* otherwise clean InP(111)A with the 2×2 reconstruction, reaction CH3* + H* → CH4(g) (recombinative desorption) at two bonded surface atoms (In-CH3 and P-H), in-plane supercell area 1.80 nm²: r2SCAN+rVV10 (remark: not checked against measurements) E_rxn to fully separated products -0.29 eV, reaction energy with products still adsorbed -0.44 eV, desorption energy of the volatile product 0.15 eV
* α-cristobalite SiO2(101) surface with 4.9 single silanol groups/nm², reaction O-WCl5* + H → O-WCl4* + HCl (ligand's removal by a hydrogen atom; following O-H* + WCl6 → O-WCl5* + HCl; the grafted W is bonded to one O of the surface), A_cell = 1.63 nm²: HSE06-D3(BJ)//r2SCAN+rVV10 (remark: not checked against measurements) E(separated products) − E(separated reactants) -2.29 eV
* AlBrI–I bond-breaking step AlBrI2* → AlBrI* + I* on Al-terminated D023-ZrAl3(110): r2SCAN+rVV10//rev-vdW-DF2 (remark: this method puts whole depositions too far uphill) reaction energy with each species adsorbed separately -0.17 eV
* the reaction SiH2I2* → SiH2I* + I* on Ni/Si-terminated NiSi(111) precovered with 5.2 I per nm², 1.16 nm² cell: RPBE//rev-vdW-DF2 (remark: not checked against measurements; it may split as it lands; the layer rearranges into a higher form than its reference, and a lower one may exist; an adsorbed state may be short-lived) reaction energy with each species adsorbed separately 1.48 eV
* Ge(110) with one F bonded to every outermost Ge atom, etch step (*Ge)(*GeF)GeF2 + Cl2(g) → (*Ge)GeClF2 + *GeClF (Cl2 breaking the Ge-Ge chain bond; once the site has reacted with 1 F2), 1.36 nm² slab cell: ωB97M-V//r2SCAN+rVV10 (remark: not checked against measurements) reaction energy from the separated reactants to the product -2.90 eV
* hydroxylated β-Ga2O3(010), with 5.8 terminal OH and 5.8 bridging OH per nm², reaction O-H* + O-Ga(NMe2)2* → (O)2Ga(NMe2)* + HNMe2 (later ligand exchange; following O-H* + Ga(NMe2)3 → O-Ga(NMe2)2* + HNMe2; the grafted Ga is bonded to one O and one OH of the surface), 1.37 nm² cell: r2SCAN+rVV10 (remark: not checked against measurements) reaction energy to separated products at the most favourable site found 0.87 eV
* reaction Al(dmap)Cl* → AlCl* + dmap* on Al-terminated Ni2Al3(10-11), dmap: 1-dimethylamino-2-propoxide: RPBE//rev-vdW-DF2 (remark: this method puts whole depositions too far uphill) reaction energy with each species adsorbed separately -0.19 eV
* glassy Al2SiO5, reaction Al-O + HCl → Al-Cl + H-O of one molecule with one Al-O bond, minimum encountered when sampling such bonds: PBE0-D3(BJ) on r2SCAN+rVV10 geometries (remark: the same calculation in r2SCAN+rVV10 missed its lab check on reaction energies; a learned potential made the glass; the search is unsure in glasses with a metal; the attacked bond doesn't fully break) energy of reaction from the separated gas molecule and glass, negative when energetically favored -1.20 eV
* decomposition of surface-bound Al(CH2CHCH2)(CH3) to surface-bound Al(CH3) and CH2CHCH2 on aluminum-terminated NiAl(100): optB88-vdW//rev-vdW-DF2 (remark: this method puts whole depositions too far uphill) reaction energy with each species adsorbed separately -1.07 eV
* reaction CpH* → (Cp)* + H* on Al/Cu-terminated η2-CuAl(001) (axes b < c < a): RPBE//rev-vdW-DF2 (remark: not checked against measurements) reaction energy with each species adsorbed separately 0.17 eV
* Al(CH3)2* + RuCl4* → Al(CH3)2Cl* + RuCl3* on RuAl(110) (Al/Ru termination): rev-vdW-DF2 (remark: this method puts whole depositions too far uphill) reaction energy with each species adsorbed separately 0.39 eV
* Si0.5Ge0.5 (001) 2x1, clean, fully strained to Si, in-plane strain −2.0%, reaction Se (adatom) + Si (top layer) → Se (top layer) + Si (adatom) (an adatom's exchange into the top layer), in-plane supercell area 2.36 nm²: r2SCAN+rVV10 (remark: not checked against measurements; one random arrangement of the alloy) reaction energy (ΔE_rxn) 0.41 eV
* *CH2CCHC → *CHCCHC + *H over Rh(100): r2SCAN+rVV10//rev-vdW-DF2 (remark: not checked against measurements) reaction energy with each species adsorbed separately -0.46 eV
* formation of Mo(NH2)(PF3)* and PF3* from Mo(NH2)(PF3)2* on the Mo/N-terminated (001) facet of β-phase Mo2N: rev-vdW-DF2 (remark: this method puts whole depositions too far uphill) reaction energy with each species adsorbed separately 0.03 eV
* NHNH* → 2 NH* on Pt(111): r2SCAN+rVV10//rev-vdW-DF2 (remark: not checked against measurements) reaction energy with each species adsorbed separately -1.48 eV
* the reaction NH3* + F* → NH2* + HF* on Ir(100): r2SCAN+rVV10//rev-vdW-DF2 (remark: not checked against measurements) reaction energy with each species adsorbed separately 0.25 eV
* reaction TiBr* + H* → Ti* + HBr* on Si/Ti-terminated C54-TiSi2(131) (axes a < b < c): rev-vdW-DF2 (remark: this method puts whole depositions too far uphill) reaction energy with each species adsorbed separately 2.28 eV
* Si(100)-(2×1):H with one H per dimer atom, etch step (*Si)2SiI2 → the surface without it + SiI2(g) (SiI2 leaving; once the site has reacted with 1 HI), A_cell = 1.18 nm²: r2SCAN+rVV10 (remark: this method missed its lab check on desorption) reaction energy (products separated) 3.14 eV
* otherwise clean AlAs(110) surface, reaction C(CH3)3* → H* + CH2C(CH3)2(g) (β-hydride elimination; the group's β H atom goes to the Al atom that bore the alkyl) at two bonded surface atoms (Al-C(CH3)3 and bare As), in-plane supercell area 1.36 nm²: rev-vdW-DF2//r2SCAN+rVV10 (remark: not checked against measurements) E_rxn to fully separated products 1.05 eV, reaction energy with products still adsorbed 0.75 eV, desorption energy of the volatile product 0.30 eV
* clean InAs(111)B-(2×2) surface, reaction SiH4(g) → SiH3* + H* (dissociative adsorption) at two atoms of one trimer (bare As and bare As), in-plane supercell area 1.92 nm²: r2SCAN+rVV10 (remark: not checked against measurements; other bonds change too) reaction energy relative to the separated reactants 1.01 eV
* hydrogenated amorphous silicon carbide (SiC:H) with 42% H (modelled as Si40C44H60), reaction Si-C + CH3OH → Si-OCH3 + H-C of one molecule with one Si-C bond, mean over 3 typical bonds: PBE0-D3(BJ) on r2SCAN+rVV10 geometries (remark: the same calculation in r2SCAN+rVV10 missed its lab check on reaction energies; the glass is a bond-switching model) energy of reaction from the separated gas molecule and glass, negative when energetically favored 1.03 eV
* glassy GeSe2, reaction Se-Se + HCl → Se-Cl + H-Se of one molecule with one Se-Se bond, mean of representative bonds, n = 3: r2SCAN+rVV10 (remark: this method missed its lab check on reaction energies; a learned potential made the glass; many such bonds gave no path; at some sites the attacked bond doesn't fully break) energy of reaction from the separated gas molecule and glass, negative when energetically favored 0.56 eV
* otherwise clean Ge(001)-2×1, reaction CH3* + H* → CH4(g) (recombinative desorption) at neighbouring atoms of two dimers in one row (Ge-CH3 and Sn-H), 2.56 nm² cell: RPBE//r2SCAN+rVV10 (remark: not checked against measurements) E_rxn to fully separated products -0.34 eV, reaction energy with products still adsorbed 0.00 eV, desorption energy of the volatile product -0.33 eV
* amorphous SiOCN with 11% H (modelled as Si40O40N18C10H14), reaction Si-O + HBr → Si-Br + H-O of one molecule with one Si-O bond, at one 1.64 Å bond picked as typical, with the attacked Si bonded to 2 O and 2 C, and the leaving O to 2 Si at an angle of 120° to the bond: r2SCAN+rVV10 (remark: this method missed its lab check on reaction energies; the glass is a bond-switching model) energy of reaction from the separated gas molecule and glass, negative when energetically favored 1.76 eV
* splitting of chemisorbed SiH2Br into adsorbed SiHBr and a hydrogen adatom on Si-terminated Mo5Si3(110): RPBE//rev-vdW-DF2 (remark: not checked against measurements) reaction energy with each species adsorbed separately -0.06 eV
* SiF2CH3* → CH3* + SiF2* on the Mo/Si-terminated tetragonal MoSi2(110) surface: RPBE//rev-vdW-DF2 (remark: not checked against measurements) reaction energy with each species adsorbed separately 0.68 eV
* decomposition of surface-bound cyclo[CH(SiI3)CHCHCHCH] to surface cyclopentadienyl and surface SiI3 on CoSi2(110) terminated by both Co and Si: r2SCAN+rVV10//rev-vdW-DF2 (remark: not checked against measurements) reaction energy with each species adsorbed separately -1.12 eV
* H2* → 2 H* on Al/Ir-terminated IrAl(110) with 4.9 I atoms per nm² preadsorbed, slab cell with a surface area of 1.02 nm²: r2SCAN+rVV10//rev-vdW-DF2 (remark: not checked against measurements; it may split as it lands) reaction energy with each species adsorbed separately -0.62 eV
* glassy HfAl2O5, reaction Al-O + HCl → Al-Cl + H-O of one molecule with one Al-O bond, mean of representative bonds, n = 3: PBE0-D3(BJ) on r2SCAN+rVV10 geometries (remark: the same calculation in r2SCAN+rVV10 missed its lab check on reaction energies; a learned potential made the glass; the search is unsure in glasses with a metal; many such bonds gave no path; at some sites the attacked bond doesn't fully break; at some sites it includes a lasting rearrangement of the glass) energy of reaction from the separated gas molecule and glass, negative when energetically favored 1.72 eV
* hydroxylated α-Al2O3(0001), with 15.3 bridging OH per nm², reaction O-Ta(NtBu)(NEt2)2* + H2O → O-Ta(NtBu)(NEt2)(OH)* + HNEt2 (co-reactant's ligand exchange; following O-H* + Ta(NtBu)(NEt2)3 → O-Ta(NtBu)(NEt2)2* + HNEt2; the grafted Ta is bonded to one O and two OH of the surface), 1.37 nm² cell: r2SCAN+rVV10 (remark: not checked against measurements) E(separated products) − E(separated reactants) -0.36 eV, net energy change from isolated reactants to isolated products at the most favorable site examined -0.86 eV, reaction energy from isolated reactants to adsorbed products (before desorption) -0.13 eV
* H-terminated AlN(0001) apart from the reaction site, reaction SiH3* + H* → SiH4(g) (recombinative desorption) at two neighbouring top atoms (Al-SiH3 and Al-H), 3/4 ML H, 1.00 nm² supercell: r2SCAN+rVV10 (remark: not checked against measurements) E_rxn to fully separated products 3.03 eV
* reaction Al(iPr-amd)(CH3)2* → Al(CH3)2* + iPr-amd* on Al/Cu-terminated θ-CuAl2(101), iPr-amd: N,N'-diisopropylacetamidinate: optB88-vdW//rev-vdW-DF2 (remark: this method puts whole depositions too far uphill) reaction energy with each species adsorbed separately 0.05 eV